Simulation summary

formula	space group	system	method	remark	result
InGaZnO4 in the amorphous state	-	O atom (bonded to 1 In and 3 Zn; 3.82 Å from the defect) at an O vacancy (charge +2; the missing O was bonded to 1 In, 1 Ga and 2 Zn; nearest metals Zn at 1.9 Å, Ga at 2.4 Å, Zn at 2.5 Å, In at 2.6 Å and Ga at 3.4 Å)	LAK on r2SCAN geometries	such values missed their lab check; a learned potential made the glass; includes a lasting rearrangement of the glass	¹⁷O quadrupolar coupling constant C_Q -1.56 MHz
α-quartz silica	P3221	O monovacancy adjacent to S on the O site (V_O–S_O), total magnetic moment 1 μB for q = -1 and 0 μB for q = -2, metastable configuration at q = -2	DD-r2SCAN	the same atoms are lower as another defect	generalised configuration coordinate offset ΔQ between the -1 and -2 charge states 4.59 amu^½ Å; largest atom displacement on changing charge state, -1/-2 0.58 Å
monoclinic HfO2	P21/c	Zr on Hf's site next to a vacancy of O, on the O site with 3 Hf neighbours at a mean 2.08 Å, net spin 0 μB at charge +2 and 1 μB at charge +1	r2SCAN + one-dimensional multiphonon theory with HSE06 coupling	other routes probably dominate; such values missed their lab check badly, and real capture can be far faster	electron trapping cross-section at 300 K, direct multiphonon mechanism, trap charge +2 before capture 2.9e-16 cm²